DFT results

Compound  Case  Method  Remark  Hf-177 isotropic HFCC [MHz]  b(¹⁷⁷Hf) in A∥ = a + 2b [MHz]
monoclinic hafnia  Ru_i center, charge +1, spin 1/2, about Ci symmetry, nucleus: Hf with 7 O at 2.03 to 2.28 Å, 3.3 Å from the atom with the most spin, mean of 2 alike  r2SCAN on HSE06 geometries  hardly checked against measurements for such a metal; the isotropic part lacks core polarization  -1.16  -0.10